DFT results

At the HSE06 level, RbSbCl6 (space group C2/c) shows a computed electronic band gap of 3.41 eV.
At the HSE06 level, Li3YSc2Se6 (space group C2/m) shows a computed electronic band gap of 2.18 eV.
According to HSE06, As1 Cr1 O1 Si1 (space group #26) has a computed electronic band gap of 0.26 eV.
At the HSE06 level, Cl2 F4 Pd1 Rb2 (space group #139) shows a computed electronic band gap of 2.87 eV.